First-principles data

| formula | space group | system | theory | result |
|---|---|---|---|---|
| C15 ZrMo$_2$ | - | hafnium substitutional on zirconium (Hf$_\text{Zr}$), 1 out of 8 | revTPSS | density of states within about 0.4 eV of the Fermi level 0.619 states/eV per atom |
| Fe$_2$PtNi | #65 | - | DFT-PBE | density of states within about 0.4 eV of the Fermi level 0.765 states/eV per atom; spin polarisation near the Fermi level -46.45 %; largest spin moment on one atom 2.754 μB |
| NbW$_2$SnS$_8$ | #187 | neutral tin antisite on the sulfur site (Sn$_\text{S}$) (site 1 of 4), simulation box of 36 atoms | r2SCAN+rVV10 | density of states within about 0.4 eV of the Fermi level 0.310 states/eV per atom |
| Zr$_6$FeTeS | #174 | - | DFT-r2SCAN | density of states within about 0.4 eV of the Fermi level 0.781 states/eV per atom; energy of mixing from Zr6FeTe2 and Zr6FeS2 in the P-62m structure 3.528 meV/atom |